Calculated properties

Crystal; Symmetry; Theory; Magnetic moment per atom [μB per atom]
trigonal Zn2Hg2LaCs; P-3m1; DFT (r2SCAN); 0.00
orthorhombic TiSb2O5; Imm2; r²SCAN+rVV10; 0.00